Calculated properties

Mg-doped tetragonal (P42/nmc) Hf0.5Zr0.5O2 with Mg on 3.12% of cation sites and compensating vacancies on 1.56% of O sites, polar-phase (111) in-plane lattice, ε∥ = -3%, this phase in its lowest-energy epitaxial orientation, single quasirandom Zr16Hf15MgO63 supercell by r2SCAN meta-GGA (remark: the same calculation in r2SCAN+rVV10 missed its lab check; the tetragonal cell is distorted, and is tetragonal only on average) -> mean static dielectric constant at fixed strain 22.8, static permittivity normal to the film at fixed strain, with its fourfold axis at about 55° to the film's normal 19.9, lowest principal clamped static permittivity ε^S 16.7, intermediate principal static κ at fixed strain 22.7, ε_max^S (static, largest principal value) 28.9
hydroxylated monoclinic HfO2(-111) surface (2.3 terminal OH/nm², 2.3 bridging OH/nm²), surface O atom (bonded to Hf, and to C of the adsorbate; accepting an H bond from O; level with the adsorbate-free surface's top heavy atom) beside reacted CH2 (turned into CH3 (with H from the slab, on O)), 0.76 nm⁻² coverage by r²SCAN ΔSCF on r²SCAN+rVV10 geometries (remark: its lab check passed, but had no case like this; other products may be lower) -> O 1s binding energy (referenced to the vacuum level of the adsorbate-free surface, calibrated to one measured line) 535.84 eV, O 1s relative binding energy (substrate line set to zero) 0.63 eV, O 1s initial-state shift vs. the substrate line -0.18 eV, O 1s final-state shift vs. the substrate line 0.81 eV
a-SiO2 with a surface OH coverage of 4.1 per nm², inhibitor layer of CF3COOH (bound by CF3COOH + OH* → C2O2F3* + H2O), in-plane cell area 1.45 nm² by ωB97M-V//r²SCAN+rVV10 (remark: r2SCAN+rVV10 missed its lab check on layers' densities and losses; one patch of a glass that a learned potential made; the slab has a lower form) -> reaction energy per added molecule from 0 to 0.7 per nm² -0.08 eV, reaction energy per added molecule from 0.7 to 1.4 per nm² 0.20 eV, reaction energy per added molecule from 1.4 to 2.1 per nm² 0.05 eV, reaction energy per added molecule from 2.1 to 2.8 per nm² -0.01 eV, reaction energy per added molecule from 2.8 to 3.4 per nm² 0.21 eV, reaction energy per added molecule from 3.4 to 4.1 per nm² 0.76 eV
amorphous In-Ga oxide (In:Ga = 2:1), O atom (bonded to 1 In and 2 Ga; 3.81 Å from the defect) at interstitial H (charge -1; as H on metal; nearest metals Ga at 1.5 Å, Ga at 2.6 Å, Ga at 2.9 Å, In at 2.9 Å and In at 3.3 Å) by LAK on r²SCAN geometries (remark: such values missed their lab check; a learned potential made the glass; usually not the lowest form at this charge; includes a lasting rearrangement of the glass) -> C_Q(¹⁷O) 5.37 MHz
Ru(0001), with a quarter layer of O in hcp hollows (2×2), surface Ru atom (bonded to O and 9 Ru, and to In of the adsorbate; 1.2 Å below the adsorbate-free surface's top heavy atom; one of 3 alike) beside reacted InMe3 (split into CH3In (on Ru) and 2 × CH3 (on Ru)), coverage 0.99 per nm² by r²SCAN+rVV10 (remark: other products may be lower) -> d_Ru-O 2.02 Å, length of the shortest ruthenium–ruthenium bond 2.59 Å, longest Ru-Ru bond distance 2.82 Å, distance from surface Ru to the bonded In atom of the adsorbate 2.76 Å
a-InZnO (In:Zn = 1:3), Zn atom (bonded to 4 O; 3.19 Å from the defect) at interstitial H (charge +1; as a hydroxyl; nearest metals Zn at 2.3 Å, In at 2.7 Å, Zn at 2.7 Å, Zn at 2.8 Å and In at 2.8 Å) by r2SCAN meta-GGA (remark: not checked against measurements; a learned potential made the glass; without the cell's charged background, about 0.2 eV higher per unit of positive charge; with the core hole its sign may differ) -> initial-state Zn 1s core-level shift (CLS) from the mean Zn binding energy in the defect-free film 0.02 eV, initial-state contribution to the Zn 1s binding energy shift, referenced to the same atom with no defect present 0.07 eV
c-Si, substitutional Ta impurity (Ta_Si), growth conditions chosen to minimise the dopant's formation energy, chemical potentials of -1.38 eV (Ta) and 0 eV (Si) referenced to the elements by r²SCAN with HSE06 band edges (remark: not checked against measurements) -> defect formation energy at the valence band maximum (q = +1) 4.50 eV, defect formation energy at the valence band maximum (q = 0) 4.86 eV, defect formation energy at the valence band maximum (q = -1) 5.70 eV, formation energy (EF = Eg/2) 4.86 eV
wurtzite-structure AlN with 6.25% cation-site occupancy by silicon and 2.08% charge-compensating metal-site vacancies, (0001) film, equibiaxial strain +3%, one SQS realization, cell contents Al44Si3N48 by HSE06 on r²SCAN+rVV10 geometries (remark: this method missed its lab check) -> theoretical band gap (counting any defect levels) 3.8 eV